Computed values

formula; space group; method; bulk modulus [GPa]; observed
Sc3GaP4; Cm; DFT-PBEsol; 69; -
aluminum antimonide; F-43m, #216; DFT-PBE; 49; bulk modulus = 58.1 GPa
InGaAlP3; P3m1, #156; DFT-PBE; 71; -
SnGe4Si7; Cm, #8; DFT (r2SCAN); 82; -